| formula | case | method | remark | contribution of the assigned motion to the band [%] |
|---|---|---|---|---|
| W(110) with O occupying threefold hollows at half-monolayer coverage, (2×1) | band of the skeletal bend at N bonded to two C and two W (mixed with the antisymmetric W-N stretch of N bonded to two C and two W; the lower in wavenumber of 2 such; one mode per cell) at the reacting site after the step SiMe3(NMe2) → SiMe3* + NMe2*, 1.1 nm² cell | r²SCAN+rVV10 | the product may have lower forms | 48 |
| α-cristobalite SiO2(101) with 4.9 single silanols per nm² | band of the rock of CH3 bonded to C (the highest in wavenumber of 5 such; 3 modes per cell) at the reacting site after the step O-H* + Hf(OiPr)4 → O-Hf(OiPr)3* + iPrOH, 1.6 nm² cell | r²SCAN+rVV10 | the product may have lower forms | 70 |
| AlN(10-10), with one NH2 on each top Al and one H on each top N | band of the rock of NH2 bonded to Al (mixed with the wag of NH2 bonded to Al; the lower in wavenumber of 2 such; one mode per cell) at the reacting site after the step N-H* + Hf(NMe2)4 → N-Hf(NMe2)3* + HNMe2, 0.9 nm² cell | r²SCAN+rVV10 | noisy force constants; the product may have lower forms; less sure, as it couples to atoms that were held | 45 |
| bare Cu(110) | band of the skeletal bend at N bonded to two C and two Cu (mixed with the symmetric Cu-N stretch of N bonded to two C and two Cu; rock of CH3 bonded to N; one mode per cell) at the reacting site after the step SiMe3(NMe2) → SiMe3* + NMe2*, 1.1 nm² cell | r²SCAN+rVV10 | the product may have lower forms | 40 |
| saturated GaN(10-10) with one Ga–NH2 bond per topmost Ga and one N–H bond per topmost N | band of the wag of NH2 bonded to Ga and Hf (one mode per cell) at the reacting site after the step N-H* + HfCl4 → N-HfCl3* + HCl, 1.0 nm² cell | r²SCAN+rVV10 | the product may have lower forms | 68 |
| bare Ru(0001) surface | band of the skeletal bend at Si bonded to three F and two Ru (mixed with the Ru-F stretch of F bonded to Ru and Si; the lower in wavenumber of 2 such; one mode per cell) at the reacting site before the step F* + SiF3* → SiF4 (earlier: SiF4 dissociates at its bond to F), 1.0 nm² cell | r²SCAN+rVV10 | - | 61 |
| bare Rh(111) surface | band of the bend of RhH bonded to 9 Rh and Si (mixed with the Si-Cl stretch of Cl bonded to Rh and Si; one mode per cell) at the reacting site before the step SiH2Cl* → SiH2* + Cl* (earlier: SiH2Cl2 dissociates at its bond to Cl), 1.0 nm² cell | r²SCAN+rVV10 | - | 56 |
| (110)-oriented silicon with hydrogen surface termination outside the reaction site | band of the rock of SiH3 bonded to Si (mixed with the rock of SiH3 bonded to Ge; 2 modes per cell) at the reacting site after the step Si2H6(g) → SiH3* + SiH3* (at two bonded surface atoms (bare Si and bare Ge)), 1.3 nm² cell | r²SCAN+rVV10 | the product may have lower forms | 66 |
| bare Ir(111) surface | band of the skeletal bend at N bonded to two C, Hf and Ir (mixed with the Hf-N stretch of N bonded to two C, Hf and Ir; the higher in wavenumber of 2 such; one mode per cell) at the reacting site after the step Hf(NMe2)4 → Hf(NMe2)3* + NMe2*, 1.0 nm² cell | r²SCAN+rVV10 | the product may have lower forms | 30 |
| a-InGaZnO4 with 6.9 surface OH sites per nm² | band of the bend of OH bonded to Ga and In (the 2nd highest in wavenumber of 4 such; one mode per cell) at the reacting site before the step O-SiH2(NEt2)* + H2O → O-SiH2(OH)* + HNEt2 (earlier: SiH2(NEt2)2 binds at O-H and loses NEt2 as HNEt2), 1.2 nm² cell | r²SCAN+rVV10 | one small patch, and a learned potential made the glass | 79 |
| bare Mo(110) surface | band of the up-and-down vibration of H bonded to three Mo (mixed with the in-plane vibration of H bonded to three Mo; one mode per cell) at the reacting site before the step Et* + H* → C2H6 (earlier: C2H6 dissociates at a bond to H), 1.1 nm² cell | r²SCAN+rVV10 | - | 68 |